Computed values

Q: What does DFT (PBEsol) give for CuNiAuHf (Pmmm)?
A: The density of electronic states g(E) within roughly 0.2 eV on either side of the Fermi level is 1.023 states/eV per atom and the Fermi velocity averaged over the Fermi surface is 2.685 10⁵ m/s.

Task: estimate the DFT-LDA result for Al2Ni (Cmcm).
Answer: density of electronic states g(E) within roughly 0.2 eV on either side of the Fermi level 0.406 states/eV per atom